First-principles data

Task: estimate the DFT (r2SCAN) result for the 197Au Mössbauer spectrum of CaAgAu2Ga (space group I-4m2).
Answer: Au quadrupole splitting -2.75 mm/s, Vzz(Au) -25.9 ×10²¹ V/m² and gold electric field gradient (EFG) asymmetry parameter 0.14

Q: What does r2SCAN with spin–orbit coupling give for holes in LaPdAs (space group P6_3/mmc) (remark: The undoped crystal's own electrons and holes change the coefficient by 10 μV/K or more up to 10²⁰ per cm³ at 300 K, up to 10²⁰ at 600 K and up to 10²⁰ at 900 K, and the second set's often at heavier doping and lower temperature too. Those values, of which some even have their sign reversed, hang on the overlap, and on giving electrons and holes the same relaxation time. r2SCAN can close a real gap. HSE06 gives these bands no gap)?
A: The 600 K Seebeck coefficient when doped to 1e+19 carriers per cubic centimeter is 1 μV/K.